Calculations on K2MgH4 in I4/mmm with HSE06 yield a ΔHf of -0.29 eV atom⁻¹.

With mBEEF, we obtain for InCu5Ga2 in I4/mmm (remark: doubtful: it includes the strain energy of another functional's geometry) a ΔHf of -0.02 eV atom⁻¹.

Calculations on tetragonal In3K2 in I4/mmm, no. 139 with LDA+SOC yield a ΔHf of -0.18 eV atom⁻¹.

Calculations on monoclinic Cu2HfSe3 in P21/m, no. 11 with LDA (remark: doubtful: it includes the strain energy of another functional's geometry) yield a ΔHf of -0.62 eV atom⁻¹.

With optB86b-vdW, we obtain for tetragonal GeHfTa in P4/nmm, no. 129 (remark: doubtful: it includes the strain energy of another functional's geometry) a ΔHf of -0.57 eV atom⁻¹.

With GGA-PBEsol, we obtain for hexagonal CsMo3S3 in P63/m, no. 176 a ΔHf of -0.89 eV atom⁻¹.

With PET-OMat-S (machine-learned potential), we obtain for wurtzite indium(III) arsenide in P63mc, no. 186 a ΔHf of -0.23 eV atom⁻¹. Experiment gives InAs (F-43m) a formation enthalpy of -58.6 kJ/mol (298 K).

With MACE-MPA-0 (machine-learned potential), we obtain for monoclinic Ca2IrO6Ru in C2/m, no. 12 a ΔHf of -1.90 eV atom⁻¹.